DFT results

r2SCAN+rVV10 gives the removal of one surface atom as Ir(g) on Ir(100) slab, initially bare, with Br surface coverage of 6.8 atoms per square nanometre (1.18 nm² slab cell) (remark: not checked against measurements; an upper bound) a removal energy at the easiest site found, with any ligands taken from the surface of 7.97 eV.
GGA-PBEsol predicts that the band of the Si-O stretch of O bonded to Hf and Si (the lower in wavenumber of 2 such; one mode per cell) at the reacting site after the step O-H* + O-Hf(OH)3* → (O)2Hf(OH)2* + H2O (earlier: HfCl4 binds at O-H and loses Cl as HCl, then H2O replaces the grafted group's Cl with OH, releasing HCl (three times)) on amorphous SiO₂ with 4.1 OH/nm² (1.5 nm² per periodic cell) (remark: not checked against measurements; one small patch, and a learned potential made the glass; the product may have lower forms; rough, from few k-points) has an in-plane IR intensity per cell (x + y) of 600 km/mol.
HSE06 on r2SCAN geometries gives an O atom (bonded to 2 In and 2 Zn; 3.84 Å from the defect) at an O vacancy (charge 0; the missing O was bonded to 3 In and 1 Zn; nearest metals In at 1.8 Å, In at 2.0 Å, Zn at 2.5 Å, In at 2.7 Å and In at 3.5 Å) in amorphous oxide of In and Zn in the atomic ratio 1:3 (remark: such values missed their lab check; a learned potential made the glass; it may ionize in a larger cell) a ¹⁷O NMR quadrupolar coupling parameter C_Q of 1.83 MHz.
LAK on r2SCAN geometries gives an O atom (bonded to 1 Ga and 2 Zn; to 2 Ga and 2 Zn without the defect; 3.56 Å from the defect) at an O vacancy (charge +2; the missing O was bonded to 1 In, 1 Ga and 1 Zn; nearest metals Zn at 2.7 Å, Zn at 2.7 Å, Ga at 2.8 Å, In at 3.1 Å and Ga at 3.6 Å) in amorphous 2:1:2 indium-gallium-zinc oxide (remark: such values missed their lab check; a learned potential made the glass; includes a lasting rearrangement of the glass) a ¹⁷O NMR quadrupolar coupling parameter C_Q of 3.76 MHz.
DD-RSH-CAM gives Au in an interstitial position (Auᵢ) in zinc-blende InSb (remark: a lower state may be missing; this method missed its lab check) a most positive thermodynamically stable charge state of 1 e and a lowest stable net charge of 0.00 e.
r2SCAN+rVV10 predicts that the reaction PH3(g) → PH2* + H* (dissociative adsorption; PH2 goes to the Al rest atom and H to the Al adatom) at an adatom and the nearest rest atom (bare Al and bare Al) on clean 2×2-reconstructed AlN(0001) with aluminum adatoms (A_cell = 1.00 nm²) (remark: one fragment hasn't reached its own site; other bonds change too) has a zero-point correction to the reaction energy from the separated reactants to the product of 0.06 eV.
r2SCAN+rVV10 predicts that a surface W atom (bonded to 10 W, and to B and Cl of the adsorbate; level with the adsorbate-free surface's top heavy atom; one of 2 alike) beside the adsorbed product of the step BCl3 → BCl2* + Cl* on bare W(110) (coverage 0.88 per nm²) (remark: the product may have lower forms) has a min. W-W bond distance of 2.65 Å, a longest W–W bond length of 3.26 Å, a substrate–adsorbate bond distance d(W–B) of 2.49 Å and a substrate–adsorbate bond distance d(W–Cl) of 2.57 Å.
HSE06 ΔSCF on r2SCAN+rVV10 geometries gives a Cl atom (in Cl2HSi; bonded to Si) of reacted SiHCl3 (split into Cl2HSi (on N and Si) and Cl (on Si)) on bare β-Si₃N₄ (0001) surface (adsorbed at a surface density of 0.67 × 10¹⁴ per cm²) (remark: not checked against measurements; the surface is metastable, as it has a lower form; other products may be lower) a Cl 2p3/2 core-electron binding energy shift (ΔCEBE) relative to Cl bound to Si in an isolated SiHCl₃ molecule of -0.55 eV.
PBE0-D3(BJ) on r2SCAN+rVV10 geometries predicts that the reaction P-O + H2S → P-SH + H-O of one molecule with one P-O bond in B/P co-doped amorphous silica (3 B and 2 P per 14 Si, Si₂₈B₆P₄O₇₅ supercell) (at a representative 1.56 Å P–O bond, attacked P coordinated by 4 O, leaving O by 1 P and 1 Si, P–O–Si angle 134°) (remark: the glass is a bond-switching model; the highest of 2 saddles; a higher saddle may lie on the way) has a calculated supercell bandgap at the Γ point in the transition state of 4.14 eV.
HSE gives Ga-site Ir (Ir_{Ga}) in β-Ga₂O₃ (Ga site in a shell of 6 O, mean radius 2.00 Å, charge states +1 and 0 with net moments of 1 μB and 0 μB respectively) (remark: such values missed their lab check) a reorganisation energy λ for q = +1, starting at the q = 0 equilibrium geometry of 0.78 eV, a SHR in charge state +1, from the geometry of charge state 0 of 13, an effective phonon energy at charge +1, +1/0 configuration coordinate of 52 meV, a reorganisation energy λ for q = 0, starting at the q = +1 equilibrium geometry of 0.79 eV, a SHR in charge state 0, from the geometry of charge state +1 of 13 and an effective phonon energy at charge 0, +1/0 configuration coordinate of 51 meV.
r²SCAN gives the V_Al–He complex in AlMo₃ [Pm3̄n] (nearest neighbors of He: 12 Mo) a He LVM energy (lowest of 3 modes, fixed host) of 42 meV, a ħω_2 of He in the frozen host (ω1 ≤ ω2 ≤ ω3) of 42 meV and a ħω_max of the three He modes (fixed host) of 42 meV.
LAK with a full core hole on r2SCAN geometries predicts that an O atom (neighbours Ga at 1.80 Å (which has 4 O), Zn at 1.88 Å (4 O), Zn at 1.95 Å (5 O)) in amorphous InGaZnO4 of low density (5.53 g/cm³) (defect-free, quenched sample 5, 1 eV broadening, energy scale calibrated to ZnO's measured peak) (remark: such values missed their lab check; a learned potential made the glass) has an O K-edge absorption threshold (taken at a cross-section of 0.25 Mb) of 532.04 eV, a centre of gravity of the oxygen K-edge X-ray absorption spectrum over 528–548 eV of 538.48 eV, a photon energy of the 1st of 3 absorption maxima at the oxygen K edge of 534.4 eV, an O K-edge absorption peak energy (2nd of 3 peaks) of 538.5 eV and a position of the 3rd of 3 oxygen K-edge X-ray absorption peaks of 541.8 eV.
HSE gives C on O's site next to a vacancy of O in HfO2 [Pca21] (charge +1, spin 1/2, on the O site with 4 Hf at a mean 2.18 Å and the O site with 4 Hf at a mean 2.18 Å, about C1 symmetry, nucleus: C with 4 Hf at 2.15 to 2.44 Å, part of the defect and with the most spin) (remark: this charge is never the stable one; the electron may be partly the host's own) a smallest-magnitude principal value of the ¹³C hyperfine tensor of -17.2 MHz, an A(¹³C) principal value (second largest in magnitude) of -19.3 MHz, a largest-magnitude principal component of the carbon-13 HFC tensor of 155 MHz and a core contribution to A_iso(¹³C) of -68.5 MHz.
RPBE gives ordered Os-for-Cu substitution (1 per 16 Cu sites) in Cu [Fm3̄m] (neutral Im-3m Cu₁₅Os cell, [110] uniaxial tensile loading, all other stresses relaxed to zero) (remark: not checked against measurements; earlier instabilities weren't tested; too small to tell from the k-mesh's error) a Δσ_ideal/σ_ideal(pure host) of -0.1 %.
RPBE//rev-vdW-DF2 gives the reaction Cu(P(CH3)3)(Cp)* → Cu(P(CH3)3)* + (Cp)* on Al/Cu-terminated θ-CuAl2(101) (remark: a bond is so stretched that an adsorbate may be little more than its pieces; the saddle has no imaginary mode on a rigid slab) an energy barrier for the surface reaction from the adsorbed initial state of 0.10 eV.
LDA on r2SCAN+rVV10 geometries gives a wurtzite-phase ZnO(0001) film with top and bottom RhAl(110) electrodes shorted together (thickness = 8 cation planes, misfit strain applied to the CsCl-type RhAl electrodes, abrupt interfaces and a single domain assumed) (remark: the same calculation in HSE06 missed its lab check; the electrode is strained by up to 6.0%; carriers spilled into the film in r2SCAN+rVV10, so barriers and fields reflect a pinned band edge, not the interface) an n-type SBH (polarization away from the interface) of -1.05 eV, an n-type SBH (polarization into the interface) of -0.05 eV, a p-type Schottky barrier with polarisation pointing away from the interface of 1.80 eV and a φBp at the interface where P points from the film into the electrode of 0.80 eV.
ωB97M-V//ωB97X-D3(BJ) predicts that gaseous Pt(C2Me2)(CO)2 (name: (2-butyne)dicarbonylplatinum) (remark: not checked against measurements) has a VIE of 8.31 eV and an IP_ad of 7.99 eV.
PBEsol on HSE06 geometries gives Au on Si's site in zinc-blende SiGe [F-43m] (an ordered alloy, charge 0, spin 1/2, about Cs symmetry, nucleus: Au with 4 Ge at 2.43 to 2.51 Å, part of the defect, 2.5 Å from the atom with the most spin) (remark: transition-metal guests' couplings missed their lab check; not the lowest state that a search found; the ground state is unsure; sensitive to the k-mesh; rough, as it's sensitive to the k-mesh; the orbital term is left out, and may be large) a ¹⁹⁷Au isotropic hyperfine coupling constant of -10.7 MHz and a b(¹⁹⁷Au) (A∥ = A_iso + 2b) of -8.14 MHz.
DFT-LDA predicts that (Ba, Nb)-codoped t-HfO₂ (P42/nmc) with dopants on 6.25% and 12.5% of cation sites, respectively (zero stress, one Hf₂₆Nb₄Ba₂O₆₄ special quasirandom structure (SQS)) (remark: the same calculation in r2SCAN+rVV10 missed its lab check; the tetragonal cell is distorted, and is tetragonal only on average; the cell is held, and may deform if free) has a tr(ε^S)/3 (static, relative) of 31.1, an ε_min^S (static, smallest principal value) of 19.4, a middle eigenvalue of the static dielectric tensor at fixed strain of 32.4 and a largest eigenvalue of the static dielectric tensor at fixed strain of 41.4.
HSE predicts that C-site Gd (Gd_{C}) in CN₄Si₂ [Aea2] (remark: a further charge may be stable; not checked against measurements) has a most positive thermodynamically stable charge state of 3 e and a lowest stable net charge of -1 e.
r2SCAN+rVV10 predicts that the reaction Ga* + 3 F* + 3 Sn(acac)2(g) → Ga vacancy + Ga(acac)3(g) + 3 SnF(acac)(g) at a top Ga atom (originally bonded to 6 F) on hexacoordinate site on the (011̄2) face of GaF₃ (2.01 nm² slab cell) (remark: this method missed its lab check on which materials etch) has a net reaction energy per atom removed of 2.70 eV.
r²SCAN predicts that zinc blende ZnS with Cd on 16.7% of the cation sites (stress-free, one quasi-random Zn40Cd8S48 cell) (remark: not checked against measurements) has an a lattice parameter of 5.469 Å.
RPBE on r2SCAN geometries gives Bi on Al's site in Ru2Al3 [I4/mmm] (the lowest of the inequivalent sites) (remark: not checked against measurements) a dissolution energy of Bi with elemental bulk Bi and Al as reference states of 2.93 eV.
r2SCAN+rVV10 gives polar orthorhombic (Pca21) ZrO2 with Al on 3.12% of the cation sites and Cl on 1.56% of the anion sites (stress-free, one quasi-random Zr31AlO63Cl cell) a cell volume normalized per cation site of 34.11 Å^3 and a mean polar shift of the anions from ideal fluorite positions of 0.264 Å.
r2SCAN+rVV10 predicts that an N atom (in C4H13N2Si; bonded to 2 C and Si, and to Zr of the surface) of the adsorbed product of the step O-H* + SiH(NMe2)3 → O-SiH(NMe2)2* + HNMe2 on monoclinic ZrO₂(1̄11) hydroxylated to 4.5 bridged OH groups/nm² (adsorbed at a surface density of 0.75 × 10¹⁴ per cm²) (remark: the product may have lower forms) has a smallest bond length d(N–C) of 1.47 Å, a max. N-C bond distance of 1.48 Å, a bonded N–Si distance of 1.80 Å, a r(N_ads–Zr_surf) of 2.50 Å and a z coordinate relative to the highest non-hydrogen atom of the slab without adsorbate of 1.3 Å.
r²SCAN predicts that an In atom (bonded to 6 O at 2.00 to 2.60 Å) in amorphous oxide of In and Ga in the atomic ratio 1:1 (pristine structure from quench run 8) (remark: such values missed their lab check, which had only other elements; a learned potential made the glass) has a ¹¹⁵In quadrupolar coupling constant C_Q of -417 MHz and a η (EFG) of 0.79.
HISS predicts that interstitial C near the interface of SiO2 on 4H-SiC(1-100) (0.6 Å into the amorphous SiO2 from interface 2, bonded to 1 C + 1 O at charge +2, bonded to 1 C + 2 Si at charge -2) (remark: one site in one model; shallow levels aren't counted) has a stable charge state q at EF = EV (4H-SiC) of 2 e and an equilibrium charge state at EF = EC in 4H-SiC of -1 e.
GGA-PBEsol predicts that Co at the Σ = 9 (221)[11̄0] symmetric tilt grain boundary in fcc Rh (substituted for Rh, areal solute concentration 4.62 atoms/nm²) has a magnetic moment of the Co impurity of 1.56 Bohr magnetons.
rev-vdW-DF2 predicts that the reaction HfCl* → Hf* + Cl* on Hf/N-terminated HfN(100) (remark: this method puts whole depositions too far uphill) has a reaction energy at infinite separation of the adsorbed species of 0.58 eV.
r2SCAN+rVV10 predicts that 4H-SiC(0001):H (1 ML H on the top Si layer) after substitution of 6.1 H nm⁻² by Cl (0.98 nm² slab cell) (remark: on the hexagonally stacked one of this polytype's two terraces; this method missed its lab check on level shifts) has an energy of the highest occupied electronic state in the slab's upper half, with the vacuum level at zero of -7.02 eV and a conduction band minimum of the slab's upper half relative to vacuum of -3.97 eV.
HSE gives Al on Zr's site next to Ti on Hf's site in HfZrO4 [Pc] (polar orthorhombic phase, Hf and Zr in alternate (001) planes, charge 0, spin 1/2, about C1 symmetry, nucleus: Zr with 7 O at 2.03 to 2.46 Å, 2.46 Å from the atom with the most spin) (remark: a lower, rearranged state exists; the isotropic part is numerically unsure by about 3 MHz; the isotropic part lacks core polarization) an isotropic hyperfine parameter a for zirconium-91 of 5.35 MHz.
LAK ΔSCF on r2SCAN geometries predicts that an O atom (neighbours Ga at 1.88 Å (which has 4 O), In at 2.09 Å (6 O), In at 2.28 Å (5 O)) in amorphous 3:2:1 indium-gallium-zinc oxide (pristine structure from quench run 5) (remark: not checked against measurements; a learned potential made the glass) has an oxygen 1s core-level binding energy minus its mean value in the film without defects of -0.08 eV.